DFT results

Bi2GaInO6 in P-6m2, P = 6 GPa
functional: WC
hole eff. mass (directional harmonic avg.): 1.287 mₑ

Al2B3GaN6 in P-6m2
functional: r2SCAN+D3(BJ)
hole eff. mass (directional harmonic avg.): 0.530 mₑ

N4Sn3 in P31c
functional: DFT (LDA)
remark: doubtful
hole eff. mass (directional harmonic avg.): 1.453 mₑ

Zn2Ta2O7 in Fd-3m
functional: RPBE
hole eff. mass (directional harmonic avg.): 1.323 mₑ

Ge8S3Se4Te in Pm, +4.5% shear deformation between [001] and [010]
functional: GLLB-SC
hole eff. mass (directional harmonic avg.): 0.506 mₑ

InN3ScY in C2/m
functional: WC
remark: doubtful
hole eff. mass (directional harmonic avg.): 0.591 mₑ

S2Se2TeZn5 in Imm2
functional: DFT (LDA)
remark: doubtful
hole eff. mass (directional harmonic avg.): 0.396 mₑ

GaLaO4Sr in I4mm, (110) plane strained biaxially by +0.5%
functional: DFT-PBEsol
hole eff. mass (directional harmonic avg.): 2.304 mₑ
E_strain: 0.490 meV/atom
average in-plane stress (tensile positive): 1.384 GPa